PET-OMAD-S (machine-learned potential) run on TiMoN₂ (P-3m1), (10-10) face, film thickness 9.8 Å finished: surface energy σ = 1.82 J m⁻²